Q: What does revTPSS give for rhombohedral SrCaPt3Zn (#160) (remark: doubtful: it includes the strain energy of another functional's geometry)?
A: The ΔE_mix vs. R-3m Ca2Pt3Zn and R-3m Sr2Pt3Zn is 7.240 meV/atom.